Computed values

gas-phase ligand-exchange reaction TaCl₅ + SiH₂I₂ → TaCl₄I + SiH₂ClI | transition-state theory with Eckart tunneling on r2SCAN-D4//ωB97X-D3(BJ) (remark: not checked against measurements) | log10 k at 100 °C (high-pressure limit, k in cm³ molecule⁻¹ s⁻¹): -25.7 | log10 k at 200 °C (high-pressure limit, k in cm³ molecule⁻¹ s⁻¹): -23.5 | log10 k at 300 °C (high-pressure limit, k in cm³ molecule⁻¹ s⁻¹): -22.0 | log10 k at 400 °C (high-pressure limit, k in cm³ molecule⁻¹ s⁻¹): -21.0